DFT results

| Crystal | Symmetry | System | Theory | Result | expt. |
|---|---|---|---|---|---|
| C16H4F6As2S2 | P-1 | - | HSE06+D3 | mass per unit volume 2.225 g/cc; mean NN distance 1.345 angstrom; lattice constant a 3.935 angstrom; unit-cell edge length b 6.219 angstrom; cell parameter along the c axis 16.29 angstrom; As-site bond length averaged over the 2 nearest neighbours 1.869 angstrom | - |
| In4MgS3 | P2/c | - | r2SCAN meta-GGA | mass per unit volume 4.914 g/cc; mean NN distance 2.747 angstrom; lattice constant a 6.899 angstrom; unit-cell edge length b 9.061 angstrom; cell parameter along the c axis 6.706 angstrom; conventional unit cell angle β 110.8 degrees | - |
| rhombohedral In4BNAs4 | #160 | - | r2SCAN meta-GGA | mass per unit volume 5.720 g/cc; mean NN distance 2.339 angstrom; lattice constant a 3.981 angstrom; cell parameter along the c axis 49.74 angstrom; average first-shell bond length around the As site 2.490 angstrom | - |
| monoclinic Ga3Al2N4Sb | #8 | - | r2SCAN meta-GGA | mass per unit volume 5.451 g/cc; mean NN distance 2.022 angstrom; lattice constant a 11.30 angstrom; unit-cell edge length b 3.310 angstrom; cell parameter along the c axis 8.308 angstrom; conventional unit cell angle β 120.2 degrees | - |
| AuIn3P2Te2 | P-4m2 | - | DFT (PBEsol) | mass per unit volume 6.198 g/cc; mean NN distance 2.615 angstrom; lattice constant a 4.309 angstrom; cell parameter along the c axis 12.38 angstrom; Au-site bond length averaged over the 4 nearest neighbours 2.686 angstrom | - |
| cubic TiIr5 | #216 | - | r2SCAN meta-GGA | mass per unit volume 18.06 g/cc; mean NN distance 2.677 angstrom; lattice constant a 7.186 angstrom; average first-shell bond length around the Ir site 2.729 angstrom | - |
| hexagonal HfZr3P4 | #187 | - | r2SCAN meta-GGA | mass per unit volume 6.465 g/cc; mean NN distance 2.609 angstrom; lattice constant a 3.697 angstrom; cell parameter along the c axis 25.01 angstrom | - |
| cubic SrWF6 | #225 | initial space group I4/m | DFT (PBEsol) | mass per unit volume 3.871 g/cc; mean NN distance 2.019 angstrom; lattice constant a 8.713 angstrom; shortest interatomic distance involving W 1.966 angstrom | - |
| orthorhombic copper aluminium ditelluride (CuAlTe2) | #25 | - | HSE06 hybrid DFT | mass per unit volume 5.200 g/cc; mean NN distance 2.604 angstrom | CuAlTe2 (chalcopyrite, I-42d): density = 5.5 g/cm³ |
| SrCa2Te3 | C2/c | - | HSE06 hybrid DFT | mass per unit volume 4.457 g/cc; mean NN distance 3.204 angstrom; lattice constant a 7.948 angstrom; unit-cell edge length b 13.78 angstrom; cell parameter along the c axis 7.945 angstrom; conventional unit cell angle β 109.4 degrees | - |
| hexagonal HfPdBi | #189 | - | r2SCAN meta-GGA | mass per unit volume 13.12 g/cc; mean NN distance 2.795 angstrom; lattice constant a 7.164 angstrom; cell parameter along the c axis 4.221 angstrom; average first-shell bond length around the Bi site 2.794 angstrom | - |
| cubic caesium lead chloride | #221 | +1% biaxial strain parallel to (001) | r2SCAN meta-GGA | mass per unit volume 4.005 g/cc; mean NN distance 3.079 angstrom; minimum first-shell distance around Cl 2.826 angstrom; largest Cl–ligand distance in the first coordination shell 2.862 angstrom; lattice strain Δd/d_0 of the (001) planes -0.283 % | unstrained CsPbCl3 (cubic perovskite, Pm-3m): density = 4.168 g/cm³ (323 K, X-ray) |
| monoclinic Pt4CoRuCu8 | #10 | - | DFT (PBEsol) | mass per unit volume 13.49 g/cc; mean NN distance 2.556 angstrom; lattice constant a 4.581 angstrom; unit-cell edge length b 2.641 angstrom; cell parameter along the c axis 14.82 angstrom; conventional unit cell angle β 96.09 degrees | - |
| monoclinic In3GaTeSe3 | #6 | ordered, space group Pm, 28% unlike pairs | rev-vdW-DF2 | mass per unit volume 5.349 g/cc; mean NN distance 2.659 angstrom; lattice constant a 7.038 angstrom; unit-cell edge length b 4.073 angstrom; cell parameter along the c axis 17.05 angstrom; conventional unit cell angle β 98.55 degrees | - |
| orthorhombic Be2SbN3 | #36 | - | HSE06 hybrid DFT | mass per unit volume 5.250 g/cc; mean NN distance 1.793 angstrom; lattice constant a 9.071 angstrom; unit-cell edge length b 5.179 angstrom; cell parameter along the c axis 4.896 angstrom | - |
| Sc2Sn2O7 | Fd-3m | - | r2SCAN meta-GGA | mass per unit volume 5.614 g/cc; mean NN distance 2.078 angstrom; lattice constant a 10.13 angstrom; Sn-site bond length averaged over the 6 nearest neighbours 2.035 angstrom | - |